Computed values

BaAg2As4 (Fddd, no. 70) was studied in LDA, where its density of states within about 0.4 eV of the Fermi level equals 0.113 states/eV per atom.

Within PET-OMat-S+D3(BJ) (machine-learned potential), VBiO5 (C2/c) (-0.75% biaxial strain in the (001) plane) is found to have a volume of 16 Å³ per atom.

Within r2SCAN, Mn3Pt (P6_3/mmc, no. 194) (on the lattice of Mn3Pb) is found to have a net magnetic moment of 3.3 μB per atom.

ZnGa3Y4 (Imm2) was studied in PBEsol, where its density equals 5.727 g/cm³, its mean distance to the nearest neighbour equals 2.843 Å, its lattice constant a equals 6.210 Å, its lattice constant b equals 10.16 Å, its lattice constant c equals 5.794 Å and its mean distance from the Y site to its first shell of neighbours equals 3.216 Å.